Simulation summary

Formula  Space group  Case  Method  Calculated band gap [eV]  experiment
TiCr₄C₅  R-3m  -  DFT-PBEsol  0.00  -
MnBaSb₂O₈  C2/m  ++− spin pattern  GAM  1.30  -
Zn₃Pt₄Mn  Pmmm  -  DFT-r2SCAN  0.00  -
Al₄Pd₂Mn  R-3m  constrained to the MnNi₂Al₄ lattice  DFT-HSE06  0.00  -
Sn₂TiS₃Se₃  R3  -  B1WC  0.86  -
Cu3Au-type Cu₃Pt  -  -  vdW-DF  0.00  band gap 0 eV (ordered L1_2, metallic, no gap)
Bi₄Hf₅  I4/m  ε_biax = -0.8% in the (001) plane  DFT-HSE06  0.00  -
Sc₄CPb₂  I4/mmm  -  DFT (LDA)  0.00  -
MnP-type ruthenium monophosphide  -  at 12 gigapascals  TPSS  0.00  -
Ti₃SSe₅  Cm  -  DFT (LDA)  0.00  -
Ca2AuCu4As3  P-4m2  +2.4% biaxial strain in the (001) plane  LAK  0.00  -
Pt₂SrAs  I-42d  -  DFT-HSE06  0.00  -